First-principles data

According to hybrid DFT (HSE06), a pair made of Ga-site Si and Ga-site Si in zinc-blende GaP (F4̄3m) (charge +1, spin 1/2, about C2v symmetry, nucleus: Ga with 4 P at 2.36 to 2.37 Å, 6.69 Å from the atom with the most spin, mean of 2 alike) (remark: the isotropic part lacks core polarization) has an isotropic hyperfine parameter a(⁶⁹Ga) of 8.54 MHz and a ⁶⁹Ga anisotropic hyperfine parameter b (A∥ = a + 2b) of 0.19 MHz. At the optB88-vdW//rev-vdW-DF2 level, I stripping from SiI₂OC(CH₃)(CHC(CH₃)(O))* to SiIOC(CH₃)(CHC(CH₃)(O))* + I* on NiSi(010) with Ni/Si termination (axes b < a < c) (remark: the same calculation in rev-vdW-DF2 missed its lab check; the barrier may be too low, as DFT didn't follow the whole path) shows an activation energy (E_a) relative to the adsorbed reactant state of 0.18 eV. At the r²SCAN+rVV10 level, a single Au adatom on Al(111) under 3% of biaxial compression shows a closest Al separation at the energetically most favourable adsorption site of 2.51 Å, a vertical adatom height in the most favourable adsorption site, referenced to the clean surface's outermost atom of 1.88 Å, an adatom spin moment magnitude (Hirshfeld) at the preferred adsorption site of 0.00 μB and a relative energy of the hcp site with respect to the fcc site of 0.027 eV. According to hybrid DFT (HSE06), a pair made of Hf-site Ga and Hf-site Ga in ordered Hf₀.₅Zr₀.₅O₂ (Pc) (polar orthorhombic phase, Hf and Zr in alternate (001) planes, charge -1, spin 1/2, about C1 symmetry, nucleus: O with 1 Hf at 2.04 Å, 1 Ga at 2.16 Å, 1 Zr at 2.16 Å and 1 O at 2.27 Å, 2.27 Å from the atom with the most spin) (remark: this charge is never the stable one) has a ¹⁷O principal hyperfine coupling constant (smallest in magnitude) of -22.3 MHz, a ¹⁷O principal hyperfine coupling constant (middle by magnitude) of -23.5 MHz, an oxygen-17 hyperfine interaction tensor eigenvalue farthest from zero of -151 MHz and a core contribution to the ¹⁷O Fermi contact term of 36.4 MHz. At the HISS level, interstitial Cl in non-crystalline In-Ga oxide of metal ratio In:Ga = 1:2 (remark: a learned potential made the glass; not checked against measurements; a lower hop is often missed; one hop doesn't show how mobile it is) shows a standard deviation over sites of the lowest single-hop barrier for Cl migration, charge -1 of 0.58 eV. According to optB88-vdW//rev-vdW-DF2, the reaction Ir(EtCp)(cod)(g) + 30 HCOOH(g) → Ir(s) + 45 CO(g) + 51/2 H2(g) + 15 H2O(g) (cod: 1,5-cyclooctadiene) (remark: this method missed its lab check, putting depositions too far uphill) has a reaction energy (electronic) of 45.88 eV, a ΔG_rxn (200 °C, each gas at 1 bar) of 0.99 eV, a ΔG_rxn (300 °C, each gas at 1 bar) of -6.75 eV and a ΔG_rxn (400 °C, each gas at 1 bar) of -14.50 eV. According to DD-PBE0 on HSE06 geometries, Ti-site Tc in rutile (TiO₂) (charge +1, spin 1, about C2 symmetry, nucleus: Tc with 6 O at 1.85 to 2.04 Å, part of the defect and with the most spin) has a Voronoi spin population of the atom of 1.494 electrons. At the r²SCAN with semicore states level, amorphous In-Ga oxide (In:Ga = 1:1) (defect-free) (remark: such values missed their lab check, which had only other elements; a learned potential made the glass) shows an ensemble average of the mean ¹¹⁵In C_Q magnitude over 8 quenched structures of 233 MHz, an average absolute indium-115 quadrupole coupling constant C_Q (smallest of 8 quenched samples) of 211 MHz, a maximum over 8 quenched structures of the average absolute quadrupolar coupling C_Q for ¹¹⁵In of 249 MHz and a 1σ scatter of the mean absolute C_Q = e²qQ/h of ¹¹⁵In over 8 quenched samples of 11 MHz. At the RPBE-D3//r²SCAN+rVV10 level, trisilylamine adsorbed on bare bixbyite In2O3(111) (non-dissociative adsorption, θ = 0.56 nm⁻²) (remark: not checked against measurements; at best metastable, as a reacted form is lower in r2SCAN+rVV10) shows an adsorption energy E_ads (negative = exothermic) of -0.73 eV. At the r²SCAN+rVV10 level, substoichiometric antipolar Pbca ZrO₂ missing 1.56% of its oxygen atoms, with the vacancies uncompensated (lattice-matched to the (001) plane of the polar phase at +2% biaxial strain, in its own lowest-energy orientation, Zr₃₂O₆₃ supercell) shows an ECN of Zr of 6.7, a mean bond distance of Zr to its bonded neighbours of 2.162 Å, an ECN of O of 3.4 and a mean bond distance of O to its bonded neighbours of 2.159 Å. At the PBEsol on HSE06 geometries level, Ca on Hf's site next to Nb on Hf's site in monoclinic HfO2 (P21/c) (charge 0, spin 1/2, about C1 symmetry, nucleus: O with 2 Hf at 2.09 to 2.21 Å and 1 Ca at 2.27 Å, with the most spin) (remark: this charge is never the stable one) shows an isotropic ¹⁷O HFCC of -19.9 MHz, a ¹⁷O anisotropic hfi parameter (A∥ − a)/2 of -79.6 MHz, a ¹⁷O quadrupole coupling constant of -9.08 MHz and a Voronoi spin population of the atom of 0.549 electrons. At the r²SCAN ΔSCF on HSE06 geometries level, an O atom (bonded to 1 C at 1.44 Å and 1 Al at 1.74 Å with an angle of 139°; 2.5 Å from the defect's centre; 0.5 Å into the amorphous Al2O3 from the interface at the C face (000-1) of 4H-SiC) at an O vacancy (charge -2; 1.8 Å into the amorphous Al2O3 from the interface at the C face (000-1) of 4H-SiC) in a stack of 4H-SiC(0001) with an overlayer of Al₂O₃ (remark: atoms' shifts narrowly missed their lab check; one small model of the interface) shows an oxygen 1s binding energy minus its average over the interior of the amorphous Al₂O₃ lacking the defect of -1.29 eV.